According to r2SCAN+U, Co3 Li4 O7 (space group P-1) has a mean net atomic charge of Li from Bader analysis of 0.90 e, a mean net atomic charge of Co from Bader analysis of 1.54 e and a mean net atomic charge of O from Bader analysis of -1.17 e.
According to r²SCAN, As2 Cs1 O8 Ru1 (space group P-3) has an in-plane (ab) hole effective mass of 5.0 m0.
According to r2SCAN+rVV10, Bi1 Br6 Cs1 Sr1 (space group P312) has a principal EFG component V_zz at the Cs site of 0.017 ×10²¹ V/m², an EFG asymmetry (Cs) of 0.00, an abs(C_Q) for Cs of 0.0014 MHz, a highest nuclear quadrupole resonance frequency of cesium of 0.0003 MHz, a principal EFG component V_zz at the Sr site of 0.91 ×10²¹ V/m² and an EFG asymmetry (Sr) of 0.00.
According to r²SCAN, Mg8AgSn2 (space group C2/m) has a CIELAB lightness of 88, a CIE a* of 0.00, a CIELAB yellow-blue coordinate b* of -2 and a chroma (C*_ab) of 2.
According to r2SCAN shifted to the HSE06 gap, SrMg2F6 (space group P-31m) has a photon energy hν at the 1 per micron onset of direct absorption of 9.50 eV, a calculated energy difference ΔE (absorption onset minus band gap) of 0.12 eV, a photon energy hν at the 10 per micron onset of direct absorption of 9.91 eV, an α_direct at λ = 589 nm of 0.00 per μm and an ideal solar cell efficiency for a 0.5 μm thick absorber with direct absorption only of 0.0 %.
At the r²SCAN level, Au2 Sb1 Se1 (space group Cm) shows a CIELAB lightness of 72, a CIE a* of -1, a CIELAB yellow-blue coordinate b* of -2 and a chroma (C*_ab) of 2.
According to r²SCAN, Mn1 P1 Pd1 (space group P-62m) has a Mn 3d orbital occupancy per atom of 5.7, an occupied Mn 3d band centre relative to E_F of -2.81 eV, a Pd 4d orbital occupancy per atom of 9.2, an occupied Pd 4d band centre relative to E_F of -3.51 eV, a P 3p orbital occupancy per atom of 3.8 and an occupied P 3p band centre relative to E_F of -4.91 eV.
According to r²SCAN, Ti3SnN2 (space group P63/mmc) has a spectral width of the indefinite-permittivity range of 0.00 eV and an avg. Im ε_inter for λ from 800 to 2500 nm of 54.
According to r²SCAN, As4 Ca3 Pt4 (space group Pmmm) has an E_form of -0.99 eV per atom.
At the r²SCAN level, Eu1 Rh6 Si4 (space group P-6m2) shows a ħω_p of 2.96 eV, an rms band velocity at the Fermi level of 2.87 ×10⁵ m/s, a ρ_0λ product of 20.3 ×10⁻¹⁶ Ω m², a minimum plasma frequency of 2.84 eV, an ω_p,max of 3.18 eV and a ρλ along the most favorable axis of 18.7 ×10⁻¹⁶ Ω m².
According to r²SCAN, Mg2Pd8Bi (space group C2/m) has an interband contribution to ε_2 at 0.5 eV of 95, an interband contribution to ε_2 at 0.75 eV of 57, an interband contribution to ε_2 at 1 eV of 41, an interband contribution to ε_2 at 1.25 eV of 29, an interband contribution to ε_2 at 1.5 eV of 25 and an interband contribution to ε_2 at 2 eV of 18.
According to r2SCAN+rVV10, Cu3 K3 Nb2 Se8 (space group C2/c) has an energy above hull (E_hull) of 0.0 meV per atom, a cohesive energy E_c of 4.11 eV per atom and a density of 4.36 g/cm3.